We ran HSE on C_O in a stack of (010)-oriented m-ZrO2 between (001)-oriented TiN electrodes with an O excess of 5.5 nm⁻² (in m-ZrO2, 10.0 Å from the outermost atomic plane of the electrode at interface 1, coordinated by 3 Zr, 9.2×10¹³ cm⁻²) (remark: one site in one model; another charge is nearly as low) and found that its charge state at the electrode Fermi level is -2 e, its change in the electrode's Bader electron count caused by the defect is -0.73, its nearest-neighbour distance of the C atom (C–Zr) is 2 angstrom and its Bader effective charge of the C atom (negative = electrons gained) is -1.74 e.